{"compound": "NiTe", "space_group": "R-3m", "system": "r2SCAN structure", "method": "hybrid DFT (HSE06)", "remark": "without dispersion, so weakly bound layers or chains may lie too far apart", "mean Fermi velocity vF [×10⁵ m/s]": 6.67}
{"compound": "a-InGaZnO4", "system": "In atom (bonded to 5 O; to 6 O without the defect; 2.21 Å from the defect) at an O vacancy (charge 0; the missing O was bonded to 2 In and 1 Ga; nearest metals In at 1.4 Å, Ga at 1.7 Å, In at 2.2 Å, Ga at 3.7 Å and Ga at 3.7 Å)", "method": "DFT (r2SCAN)", "remark": "such values missed their lab check, which had only other elements; a learned potential made the glass", "¹¹⁵In C_Q [MHz]": -301, "η (EFG)": 0.54}
{"compound": "non-crystalline SiO2 with 4.1 surface OH groups per square nanometer", "system": "reaction O-H* + HfCp2Cl2 → O-Hf(C5H5)2Cl* + HCl (HfCp2Cl2 = dichlorobis(cyclopentadienyl)hafnium), 1.45 nm² cell", "method": "r2SCAN+rVV10", "remark": "this method missed its lab check on barriers; a lower path may exist; one patch of a glass that a learned potential made; the slab has a lower form", "ΔE‡ relative to the separated reactants [eV]": -0.45}
{"compound": "amorphous In-Ga-Zn-O (In:Ga:Zn = 3:1:2)", "system": "In atom (bonded to 5 O at 2.09 to 2.31 Å), defect-free, quenched sample 2", "method": "HSE06 on r2SCAN geometries", "remark": "such values missed their lab check, which had only other elements; a learned potential made the glass", "¹¹⁵In C_Q [MHz]": -222}
{"compound": "gaseous CoClBr", "system": "name: bromochlorocobalt", "method": "ωB97X-D3(BJ)", "Co–Cl separation [Å]": 2.093, "Co–Br separation [Å]": 2.224, "θ(Br–Co–Cl) [deg]": 180}
{"compound": "gaseous SeCl3", "system": "name: selenium trichloride", "method": "ωB97X-D3(BJ)", "ZPE [eV]": 0.092}
{"compound": "RuF5* + Si* -> RuF4* + SiF* on Ru (0001)", "method": "harmonic transition-state theory on rev-vdW-DF2", "remark": "this method missed its lab check on barriers", "log₁₀(k1/s⁻¹), forward step, per site with θ = 1 for each adsorbed reactant, T = 200 °C": 8.4, "log₁₀(k1/s⁻¹), forward step, per site with θ = 1 for each adsorbed reactant, T = 300 °C": 9.2, "log₁₀(k1/s⁻¹), forward step, per site with θ = 1 for each adsorbed reactant, T = 400 °C": 9.8, "log10 kb (s⁻¹ per site, unit coverages) at 300 °C": -5.7}
{"compound": "CuNi2Ti", "space_group": "Pmmn", "system": "r2SCAN structure, axes a < c < b", "method": "hybrid DFT (HSE06)", "ballistic conductance per unit area across the (111) plane [×10¹⁵ S/m²]": 0.618}
{"compound": "amorphous Ga-Zn oxide (Ga:Zn = 1:5)", "system": "Zn atom (bonded to 4 O; 3.86 Å from the defect) at an O vacancy holding one H (charge +1; as H on metal; the missing O was bonded to 1 Ga and 2 Zn; nearest metals Ga at 1.9 Å, Zn at 2.0 Å, Zn at 2.6 Å, Zn at 2.8 Å and Zn at 2.9 Å)", "method": "HSE06 on r2SCAN geometries", "remark": "such values missed their lab check; a learned potential made the glass; includes a lasting rearrangement of the glass", "⁶⁷Zn C_Q [MHz]": -21.3}
{"compound": "H adatom on amorphous Al2O3 with 7.2 OH/nm²", "system": "coverage 0.90 per nm²", "method": "r2SCAN+rVV10", "remark": "not checked against measurements; a self-trapped state could be lower; one small patch, and a learned potential made the glass; the surface is metastable, as it has a lower form; a bond of the surface opens", "adsorption energy, defined as E(adsorbate/surface) − E(surface) − E(free adsorbate) [eV]": -0.25, "ΔE_ads relative to ½ H2(g) [eV]": 2.09}
{"compound": "gaseous AlH2(AsH3)", "system": "name: (arsine)dihydridoaluminium", "method": "binary-encounter-Bethe (BEB) theory on Hartree-Fock orbitals with an ωB97M-V threshold", "remark": "not checked against measurements", "total electron-impact ionization cross section at 50 eV [Å²]": 9.89, "total electron-impact ionization cross section at 70 eV [Å²]": 9.60, "total electron-impact ionization cross section at 100 eV [Å²]": 8.68, "total electron-impact ionization cross section at 200 eV [Å²]": 6.21, "total electron-impact ionization cross section at 500 eV [Å²]": 3.36, "total electron-impact ionization cross section at 1000 eV [Å²]": 1.97}
{"compound": "amorphous In-Zn oxide (In:Zn = 1:1)", "system": "O atom (neighbours Zn at 2.07 Å (which has 5 O), Zn at 2.09 Å (4 O), In at 2.12 Å (6 O), In at 2.18 Å (6 O)), defect-free, quenched sample 4, 1 eV broadening, energy scale calibrated to ZnO's measured peak", "method": "LAK with a full core hole on r2SCAN geometries", "remark": "not checked against measurements; a learned potential made the glass", "cross section at the 1st of 4 maxima in the O K-edge NEXAFS spectrum [Mb]": 0.99, "oxygen K-edge photoabsorption cross section at peak 2 of 4 [Mb]": 0.96, "O K-edge XANES peak cross-section (peak 3 of 4) [Mb]": 0.58, "maximum cross-section of the 4th of 4 peaks in the O K-edge absorption spectrum [Mb]": 0.52}
{"compound": "Cu/InP(110) (single adatom, bare surface)", "method": "r2SCAN+rVV10", "remark": "this method missed its lab check on barriers", "Ed (hopping, second easiest direction) [eV]": 0.942}
{"compound": "amorphous In-Ga-Zn-O (In:Ga:Zn = 1:1:2)", "system": "Zn atom (bonded to 4 O; 3.33 Å from the defect) at an O vacancy (charge +2; the missing O was bonded to 1 In, 1 Ga and 2 Zn; nearest metals Zn at 1.7 Å, In at 2.3 Å, Ga at 2.5 Å, Zn at 3.1 Å and Zn at 3.3 Å)", "method": "HSE06 on r2SCAN geometries", "remark": "such values missed their lab check; a learned potential made the glass; includes a lasting rearrangement of the glass", "⁶⁷Zn C_Q [MHz]": -35.3}
{"compound": "ZnO (P63mc) with In on 2.78% of the Zn sites (1.2×10²¹ cm⁻³)", "system": "periodic array of neutral dopants, at the undoped r2SCAN lattice, no spin-orbit coupling", "method": "TASK on r2SCAN geometries", "remark": "not checked against measurements", "number of free electrons donated by each dopant atom": 1}
{"compound": "initially bare Ir(111), after adsorbing 15.7 F per nm²", "system": "0.76 nm² cell", "method": "rev-vdW-DF2//r2SCAN+rVV10", "remark": "r2SCAN+rVV10 missed its lab check on level shifts", "electron work function [eV]": 8.67, "work-function difference, modified minus unmodified surface [eV]": 2.91}
{"compound": "monoclinic ZrO2", "system": "zirconium-site tin, neutral, 1e20 defects/cm³", "method": "PBEsol (partly with r2SCAN force constants) + T-matrix and Boltzmann transport", "remark": "the same calculation in r2SCAN missed its lab check; the host's anharmonic force constants fit less well than usual", "average inverse relaxation time for phonon-defect scattering at 1.5 THz (mass term only) [ns⁻¹]": 0.053, "average inverse relaxation time for phonon-defect scattering at 2 THz (mass term only) [ns⁻¹]": 0.19, "average inverse relaxation time for phonon-defect scattering at 3 THz (mass term only) [ns⁻¹]": 1.8, "average inverse relaxation time for phonon-defect scattering at 4 THz (mass term only) [ns⁻¹]": 6.1, "average inverse relaxation time for phonon-defect scattering at 6 THz (mass term only) [ns⁻¹]": 6.6, "average inverse relaxation time for phonon-defect scattering at 8 THz (mass term only) [ns⁻¹]": 7.7}
{"compound": "HfO2 on In-terminated InP(001)", "system": "mean line of the regular In atoms inside the InP in a stack", "method": "r2SCAN ΔSCF on HSE06 geometries", "remark": "one small model of the interface", "In 3d XPS chemical shift relative to the free InCl3 molecule (solid referred to the valence band edge of InP, molecule to the vacuum level) [eV]": -9.50}
{"compound": "diamond cubic Si", "space_group": "Fd-3m", "system": "C on Si's site next to interstitial Cu, net spin 1 μB at charge 0 and 0 μB at charge -1, in a metastable form at charge 0", "method": "DD-r2SCAN", "remark": "one charge is never the lowest (negative U); the pair isn't bound at some charges; one vibration describes it poorly; such values missed their lab check", "Huang–Rhys factor S for relaxation in charge state 0 from the geometry of charge state -1": 38, "energy of the effective phonon mode at charge 0, 1D configuration coordinate for the 0/-1 transition [meV]": 10, "Huang–Rhys factor S for relaxation in charge state -1 from the geometry of charge state 0": 30, "energy of the effective phonon mode at charge -1, 1D configuration coordinate for the 0/-1 transition [meV]": 11, "PL FWHM (0 K, hole capture, initial charge -1) [eV]": 0.08}
{"compound": "4H-SiC(0001), with one H on each top Si atom, after replacing 12.2 H per nm² by F", "system": "reaction H(surface) + 1/2 F2(g) → F(surface) + 1/2 H2(g), 0.98 nm² cell", "method": "r2SCAN+rVV10", "remark": "this method missed its lab check on metals; a rebuilt layer, which a real surface needn't reach; on the hexagonally stacked one of this polytype's two terraces", "ΔEr averaged over coverage from 0 to this value [eV]": -4.18}
{"compound": "amorphous indium zinc oxide (In:Zn = 1:3 in atomic ratio) with interstitial oxygen", "system": "at a site where it rests at charge 0 as a peroxide ion, with O bonded to Zn at 1.99 Å, In at 2.20 Å, In at 2.52 Å, and O bonded to Zn at 1.95 Å, In at 2.14 Å", "method": "HISS", "remark": "a learned potential made the glass; not checked against measurements, and a related check on crystals missed; a single hole may be bound too weakly; one site in one model", "effective U of the defect [eV]": -0.55}
{"compound": "splitting of chemisorbed MoBr2 into adsorbed MoBr and a bromine adatom on Si-terminated MoSi2(112) with the tetragonal structure", "method": "rev-vdW-DF2", "Mo-Br bond length in the transition state (breaking bond) [Å]": 3.16, "imaginary frequency of the transition state (magnitude, rigid slab) [cm⁻¹]": 45, "q_Bader(ads) at the TS [e]": -0.69, "ZPE correction to Ea,fwd [eV]": -0.01}
{"compound": "AlMe2Cl adsorbed on amorphous HfO2 with 6.7 OH per nm²", "system": "coverage 0.84 per nm², intact", "method": "HSE06-D3//r2SCAN+rVV10", "remark": "not checked against measurements; one small patch, and a learned potential made the glass; counts from the monomer, though the vapour can be largely dimers", "adsorption energy, defined as E(adsorbate/surface) − E(surface) − E(free adsorbate) [eV]": -2.29}
{"compound": "gaseous Ta(NMe2)⁺", "system": "quartet, cation of: (dimethylamido)tantalum", "method": "ωB97X-D3(BJ)", "remark": "a ground state's spin is unsure", "Hirshfeld atomic charge of Ta [e]": 0.79, "q_Hirshfeld(NMe2) [e]": 0.21, "Hirshfeld Nα − Nβ for the Ta atom": 2.91, "Hirshfeld spin pop. on NMe2": 0.09}